Simulation summary

Gd₂CuO₄ (I4/mmm) by SevenNet-l3i5 (machine-learned potential) → E_form -2.6 eV per atom
C₄H₁₂Br₄FeN (F4̄3m) by r2SCAN+D3(BJ) → E_form -0.4 eV per atom